DFT results

amorphous InZnO_x (In/Zn = 1/1), O atom (of a hydroxyl; neighbours In at 2.12 Å (which has 5 O), In at 2.16 Å (5 O), Zn at 2.46 Å (5 O); H at 1.040 Å; 1.04 Å from the defect) at interstitial H (charge +1; as a hydroxyl; nearest metals Zn at 2.4 Å, In at 2.5 Å, Zn at 2.6 Å, In at 2.7 Å and Zn at 2.7 Å) | r2SCAN ΔSCF (remark: a learned potential made the glass; includes a lasting rearrangement of the glass; without the cell's charged background, about 0.2 eV higher per unit of positive charge) | O 1s core-level binding energy shift relative to the O average in the defect-free film: 0.69 eV